Simulation summary

With r2SCAN with HSE06's shift, we obtain for lanthanum aluminum hafnium oxynitride glass (La₀.₅₁Al₀.₃₃Hf₀.₁₆O₀.₆₇₈N₀.₆₀₁) (remark: a learned potential made the glass) a computed Tauc gap of 3.43 eV and a refractive index at 633 nm of 2.258.

With r2SCAN+rVV10, we obtain for amorphous Si68Ca32 oxynitride with 18% N (remark: a learned potential made the glass) a density of 2.738 g/cm³, a Young's modulus of 83.3 GPa, a mean coordination of the cations of 4.66, a mean bond length of 1.981 Å and a formation energy of -2.75 eV/atom.

With r2SCAN+rVV10, we obtain for Sn₀.₅₈Si₀.₂₅In₀.₁₁Ga₀.₀₆O₁.₉₂ glass (remark: a learned potential made the glass) a density of 5.417 g/cm³, a Young's modulus of 102 GPa, a mean coordination of the cations of 5.30, a mean bond length of 1.990 Å and a formation energy of -2.02 eV/atom.

Calculations on amorphous Si58Mg37Zr5 oxynitride with 22% N with r2SCAN with HSE06's shift (remark: a learned potential made the glass) yield a computed Tauc gap of 4.58 eV and a refractive index at 633 nm of 1.715.

Calculations on amorphous As6Se74S20 with r2SCAN with HSE06's shift (remark: a learned potential made the glass) yield a refractive index at 1550 nm of 2.517.

With r2SCAN+rVV10, we obtain for amorphous Hf77Mg23 oxide (remark: a learned potential made the glass) a density of 8.568 g/cm³, a Young's modulus of 152 GPa, a mean coordination of the cations of 6.11, a mean bond length of 2.093 Å and a formation energy of -3.60 eV/atom.

Calculations on Se₀.₅₄₅As₀.₂₄Ge₀.₂₁₅ glass with r2SCAN+D3 (remark: a learned potential made the glass) yield a formation energy of -0.102 eV/atom.

With r2SCAN with HSE06's shift, we obtain for Nb₀.₄₇Ge₀.₄Ti₀.₁₃O₂.₂₃ glass (remark: a learned potential made the glass) a computed Tauc gap of 4.39 eV and a refractive index at 633 nm of 1.977.

With r2SCAN meta-GGA, we obtain for Se₀.₄₆Si₀.₂₉As₀.₂₅ glass (remark: a learned potential made the glass) a static dielectric constant of 7.74.

With r2SCAN meta-GGA, we obtain for Te₀.₃₇Ge₀.₃₃Se₀.₂S₀.₁ glass (remark: a learned potential made the glass) a static dielectric constant of 16.2.

Calculations on silicon tantalum oxynitride glass (Si₀.₇₂Ta₀.₂₈O₁.₈₃₄N₀.₂₀₄) with r2SCAN meta-GGA (remark: a learned potential made the glass) yield a computed gap with tail states of 3.26 eV.

With r2SCAN+rVV10, we obtain for amorphous Hf58Zr30Al12 oxynitride with 43% N (remark: a learned potential made the glass) a density of 8.118 g/cm³, a Young's modulus of 157 GPa, a mean coordination of the cations of 5.90, a mean bond length of 2.118 Å and a formation energy of -2.76 eV/atom.

With r2SCAN+rVV10, we obtain for Si₀.₅Y₀.₃₂B₀.₁₈O₁.₇₅ glass (remark: a learned potential made the glass) a density of 3.329 g/cm³, a Young's modulus of 75.7 GPa, a mean coordination of the cations of 4.62, a mean bond length of 1.904 Å and a formation energy of -3.17 eV/atom.

Calculations on Te₀.₇₂Ga₀.₁₅Ge₀.₁₃ glass with r2SCAN with HSE06's shift (remark: a learned potential made the glass; this method failed a lab check: Tauc gap, between like materials) yield a computed Tauc gap of 0.622 eV.

With r2SCAN+rVV10, we obtain for silicon boron aluminum oxynitride glass (Si₀.₆₃B₀.₂₄Al₀.₁₃O₀.₅₁₁N₀.₈₇) (remark: a learned potential made the glass) a density of 2.698 g/cm³, a Young's modulus of 168 GPa, a mean coordination of the cations of 3.81, a mean bond length of 1.679 Å and a formation energy of -1.65 eV/atom.

Calculations on non-crystalline 57.1HfO2-18.6Al2O3-15.7Y2O3-8.6Sc2O3 (mol%) with r2SCAN meta-GGA (remark: a learned potential made the glass) yield a static dielectric constant of 18.1.